Simulation summary

LaIrSbH2 [P63/mmc] | r2SCAN | net moment: 0.00 μB per atom
GaAlPoTe4 [I-4] | r2SCAN+rVV10 | net moment: 0.00 μB per atom
NaGeP [P63mc] | rev-vdW-DF2 | net moment: 0.00 μB per atom
SrLaNi10 [P6/mmm] | r2SCAN | net moment: 0.36 μB per atom
Ca3CoB [P4/nmm] | r2SCAN | net moment: 0.00 μB per atom
NaCo(CO3)2 [R3] | r2SCAN | net moment: 0.00 μB per atom
MgSe2I [P2] | r2SCAN+rVV10 | net moment: 0.00 μB per atom
Rb2PaTaSe6 [P21/c] | r2SCAN+rVV10 | net moment: 0.00 μB per atom
Sc3Be2Si4 [P-62m] | r2SCAN | net moment: 0.00 μB per atom
KNi4Te2Se2 [I4/mmm] | r2SCAN | net moment: 0.00 μB per atom
Ce2RuZn4 [P4/nmm] | PBE | net moment: 0.00 μB per atom
Y2TlAs [P63/mmc] | BEEF-vdW | net moment: 0.00 μB per atom